First-principles data

According to r2SCAN+rVV10, PbSnF4 (space group R-3m) has a calculated band gap of 3.6 eV. In experiments on PbSnF4 (fluorite, Fm-3m), the band gap is 3.5 eV (quenched to room temperature).
At the HSE06 level, Pb2AlSbO6 (space group R3m) shows a calculated band gap of 3.4 eV.
At the HSE06 level, RbAu (space group Pm-3m) shows a calculated band gap of 0.2 eV.
According to HSE06, Li2Mg2PN (space group R-3m) has a calculated band gap of 0.0 eV.